## single Fe adatom on α-cristobalite SiO2(101) with 2.4 OSiMe3 and 2.4 OH per nm², unreacted with the surface
DFT-PBEsol results
remark: the same calculation in r2SCAN+rVV10 missed its lab check; may include a change of the surface itself; an atom lies within the surface
E_bind vs. free atom (> 0 if bound): 0.65 eV

## a single W adatom on Mo(110), with half a layer of O in threefold hollows (2×1), including any reaction with the surface
DFT-PBEsol results
remark: the same calculation in r2SCAN+rVV10 missed its lab check; it reacts with the surface, and a lower structure may well be missing
E_bind vs. free atom (> 0 if bound): 6.67 eV

## isolated Ti atom on a single MoSe2 layer, unreacted with the surface
DFT-PBEsol results
remark: the same calculation in r2SCAN+rVV10 missed its lab check
E_bind vs. free atom (> 0 if bound): 2.50 eV

## one bismuth atom adsorbed on the bare (001) face of β-phase Mo2N, unreacted with the surface
r2SCAN+rVV10 results
remark: this method missed its lab check; the slab's magnetism may be an artefact
E_bind vs. free atom (> 0 if bound): 4.18 eV